Simulation summary

We ran PET-MAD-S 1.6 (machine-learned potential) on a (10-10)-oriented KRhSe2 surface (space group #164) (thickness t = 16.5 Å) and found that its surface formation energy is 0.5 J/m^2.
When a (010)-oriented HfRhAl surface (space group #62) (thickness t = 8.5 Å) is calculated with rev-vdW-DF2 (remark: doubtful: it includes the strain energy of another functional's geometry), the surface formation energy is 2.1 J/m^2.
We ran r2SCAN on a (110)-oriented MgCdTe2 surface (space group #26) (thickness t = 4.0 Å) and found that its surface formation energy is 0.3 J/m^2.
We ran EAM (force field) on a (001)-oriented PdAg2 surface (space group #62) (thickness t = 9.1 Å) and found that its surface formation energy is 1.2 J/m^2.
When the (010) surface of PdCo3SiGe3 (space group Cm) (8.9 Å film) is calculated with SevenNet-l3i5 (machine-learned potential) (remark: doubtful: the cell's symmetry or starting geometry may have kept it from a lower structure), the surface formation energy is 1.2 J/m^2.
When a (100)-oriented SrPd4Bi2 surface (space group #136) (thickness t = 12.3 Å) is calculated with optB88-vdW (remark: doubtful: it includes the strain energy of another functional's geometry), the surface formation energy is 0.7 J/m^2.
We ran LDA on a (100)-oriented In3SbTe2 surface (space group #71) (thickness t = 4.3 Å) (remark: doubtful: it includes the strain energy of another functional's geometry) and found that its surface formation energy is 0.4 J/m^2.
When the (11-20) surface of Sc2Au4ZnGa (space group R-3m) (11.5 Å film) is calculated with PBEsol, the surface formation energy is 1.1 J/m^2.
In experiments on TiO2 (rutile, P42/mnm), the mean surface energy is 2.2 J/m² (calorimetry). We ran MACE-MPA-0 (machine-learned potential) on a (001)-oriented TiO2 surface (space group #62) (thickness t = 13.6 Å) (remark: doubtful) and found that its surface formation energy is 0.8 J/m^2.
We ran MACE-MPA-0 (machine-learned potential) on a (001)-oriented V4W5 surface (space group #12) (thickness t = 13.0 Å) and found that its surface formation energy is 3.8 J/m^2.
We ran PBEsol on a (110)-oriented half-Heusler MgPdSb surface (space group #216) (thickness t = 15.5 Å) and found that its surface formation energy is 1.0 J/m^2.
We ran BEEF-vdW on a (010)-oriented Pd2P surface (space group #36) (thickness t = 8.3 Å) (remark: doubtful: it includes the strain energy of another functional's geometry) and found that its surface formation energy is 1.0 J/m^2.
We ran HSE06 on a (100)-oriented IrAsTe surface (space group #31) (thickness t = 17.7 Å) (remark: doubtful: it includes the strain energy of another functional's geometry) and found that its surface formation energy is 1.5 J/m^2.
We ran LDA on the (100) surface of Ir3Zn (space group Imm2) (4.1 Å film) (remark: doubtful: it includes the strain energy of another functional's geometry) and found that its surface formation energy is 3.5 J/m^2.
When a (11-20)-oriented CoAg2Cu surface (space group #160) (thickness t = 4.1 Å) is calculated with HSE06 (remark: doubtful: it includes the strain energy of another functional's geometry), the surface formation energy is 1.1 J/m^2.
We ran optB88-vdW on a (010)-oriented ZnSiO3 surface (space group #30) (thickness t = 10.8 Å) (remark: doubtful: it includes the strain energy of another functional's geometry) and found that its surface formation energy is 1.4 J/m^2.